DFT-r2SCAN predicts that La2Ni8RhAl [Cmmm] has a La 5d orbital occupancy per atom of 2.5, a La 5d-band center vs. EF (occupied states) of -2.79 eV, a La 4f orbital occupancy per atom of 0.2, a La 4f-band center vs. EF (occupied states) of -1.80 eV, a Ni 3d orbital occupancy per atom of 8.8 and a Ni 3d-band center vs. EF (occupied states) of -1.78 eV.
DFT-r2SCAN predicts that cubic Hf4Rh7Sn6 [Im-3m, cubic] has a Hf 5d orbital occupancy per atom of 2.9, a Hf 5d-band center vs. EF (occupied states) of -2.97 eV, a Rh 4d orbital occupancy per atom of 8.4, a Rh 4d-band center vs. EF (occupied states) of -3.04 eV, a Sn 5s orbital occupancy per atom of 1.3 and a Sn 5s-band center vs. EF (occupied states) of -8.67 eV.
DFT-r2SCAN gives hexagonal Ge3La10Te3 [P-62m, hexagonal] a Ge 4p orbital occupancy per atom of 3.0, a Ge 4p-band center vs. EF (occupied states) of -1.56 eV, a Te 5s orbital occupancy per atom of 1.6, a Te 5s-band center vs. EF (occupied states) of -12.12 eV, a Te 5p orbital occupancy per atom of 4.2 and a Te 5p-band center vs. EF (occupied states) of -4.04 eV.
r2SCAN+rVV10 predicts that triclinic C6H22Cl4N2Sn [P-1, triclinic] has a Sn 5p orbital occupancy per atom of 1.4, a centre of gravity of the occupied Sn 5p states with respect to the top of the valence band of -2.80 eV, a C 2p orbital occupancy per atom of 3.3, a centre of gravity of the occupied C 2p states with respect to the top of the valence band of -4.20 eV, a Cl 3p orbital occupancy per atom of 5.6 and a centre of gravity of the occupied Cl 3p states with respect to the top of the valence band of -1.06 eV.
DFT-r2SCAN gives monoclinic Ga11LaPd [C2/m, monoclinic] a La 5d orbital occupancy per atom of 2.1, a La 5d-band center vs. EF (occupied states) of -2.69 eV, a La 4f orbital occupancy per atom of 0.2, a La 4f-band center vs. EF (occupied states) of -1.16 eV, a Pd 4d orbital occupancy per atom of 9.2 and a Pd 4d-band center vs. EF (occupied states) of -4.01 eV.
r2SCAN+rVV10 gives tetragonal La5RhS4 [I4/mmm, tetragonal] a La 5d orbital occupancy per atom of 2.0, a La 4f orbital occupancy per atom of 0.2, a La 4f-band center vs. EF (occupied states) of -2.47 eV, a Rh 4d orbital occupancy per atom of 8.4, a Rh 4d-band center vs. EF (occupied states) of -2.53 eV and a S 3p orbital occupancy per atom of 4.5.
DFT-r2SCAN predicts that RhSb3 [Im-3] has a Rh 4d orbital occupancy per atom of 8.4, a Rh 4d-band center vs. EF (occupied states) of -3.47 eV, a Sb 5s orbital occupancy per atom of 1.7, a Sb 5s-band center vs. EF (occupied states) of -9.93 eV, a Sb 5p orbital occupancy per atom of 3.2 and a Sb 5p-band center vs. EF (occupied states) of -3.63 eV.
DFT-r2SCAN gives rhombohedral H12K2Pd3Pu [R-3m, rhombohedral] a K 3p orbital occupancy per atom of 6.0, a K 3p-band center vs. EF (occupied states) of -14.93 eV, a Pu 6d orbital occupancy per atom of 2.3, a Pu 6d-band center vs. EF (occupied states) of -4.36 eV, a Pu 5f orbital occupancy per atom of 5.3 and a Pu 5f-band center vs. EF (occupied states) of -1.16 eV.
r2SCAN+rVV10 gives monoclinic NbSe4Te [C2/c, monoclinic] a Nb 4d orbital occupancy per atom of 4.1, a Te 5s orbital occupancy per atom of 1.9, a Te 5s-band center vs. EF (occupied states) of -10.74 eV, a Te 5p orbital occupancy per atom of 4.0, a Te 5p-band center vs. EF (occupied states) of -2.28 eV and a Se 4p orbital occupancy per atom of 4.2.
DFT-r2SCAN predicts that langasite-type Ge2La3O14SbZn3 has a La 5d orbital occupancy per atom of 1.1, a centre of gravity of the occupied La 5d states with respect to the top of the valence band of -2.68 eV, a La 4f orbital occupancy per atom of 0.2, a centre of gravity of the occupied La 4f states with respect to the top of the valence band of -1.83 eV, a Zn 3d orbital occupancy per atom of 9.9 and a centre of gravity of the occupied Zn 3d states with respect to the top of the valence band of -3.86 eV.
DFT-r2SCAN gives monoclinic Al2Cu8Si [C2/m, monoclinic] a Cu 3d orbital occupancy per atom of 9.7, a Cu 3d-band center vs. EF (occupied states) of -3.67 eV, an Al 3p orbital occupancy per atom of 2.7, an Al 3p-band center vs. EF (occupied states) of -4.33 eV, a Si 3p orbital occupancy per atom of 3.4 and a Si 3p-band center vs. EF (occupied states) of -4.45 eV.
r2SCAN+rVV10 gives monoclinic Bi2Cs4Hg2Zn [C2/m, monoclinic] a Bi 6s orbital occupancy per atom of 1.9, a centre of gravity of the occupied Bi 6s states with respect to the top of the valence band of -9.90 eV, a Bi 6p orbital occupancy per atom of 4.6 and a centre of gravity of the occupied Bi 6p states with respect to the top of the valence band of -0.89 eV.
DFT-r2SCAN predicts that cubic Laves phase Ir2Lu has a Lu 5d orbital occupancy per atom of 2.2, a Lu 5d-band center vs. EF (occupied states) of -3.19 eV, a Lu 4f orbital occupancy per atom of 14, a Lu 4f-band center vs. EF (occupied states) of -4.82 eV, an Ir 5d orbital occupancy per atom of 7.9 and an Ir 5d-band center vs. EF (occupied states) of -3.21 eV.
DFT-r2SCAN predicts that orthorhombic Ga4Pt4Sr3 [Immm, orthorhombic] has a Pt 5d orbital occupancy per atom of 9.2, a Pt 5d-band center vs. EF (occupied states) of -3.32 eV, a Ga 4s orbital occupancy per atom of 1.4, a Ga 4s-band center vs. EF (occupied states) of -6.51 eV, a Ga 4p orbital occupancy per atom of 2.3 and a Ga 4p-band center vs. EF (occupied states) of -2.97 eV.
DFT-r2SCAN predicts that tetragonal AuSnV2 [I4/mmm, tetragonal] has a V 3d orbital occupancy per atom of 4.0, a V 3d-band center vs. EF (occupied states) of -1.69 eV, an Au 5d orbital occupancy per atom of 9.6, an Au 5d-band center vs. EF (occupied states) of -5.62 eV, a Sn 5s orbital occupancy per atom of 1.4 and a Sn 5s-band center vs. EF (occupied states) of -8.58 eV.
r2SCAN+rVV10 predicts that monoclinic C2H6ClCuSe [P2_1/c, monoclinic] has a Cu 3d orbital occupancy per atom of 9.8, a centre of gravity of the occupied Cu 3d states with respect to the top of the valence band of -1.25 eV, a C 2p orbital occupancy per atom of 3.4, a H 1s orbital occupancy per atom of 0.6, a centre of gravity of the occupied H 1s states with respect to the top of the valence band of -6.35 eV and a Se 4p orbital occupancy per atom of 4.0.